DFT results

At the HSE06 on r2SCAN geometries level, Si3Ge (P-4m2) with N on 6.25% of the Ge sites (7.5×10²⁰ cm⁻³) (ordered alloy, periodic array of neutral dopants, at the undoped r2SCAN lattice, site symmetry m, no spin-orbit coupling) (remark: not checked against measurements; another form is close in energy, and other methods may prefer it; one dopant per cell can't show mixed charge states) shows a host-band free-carrier count per dopant of 0.00.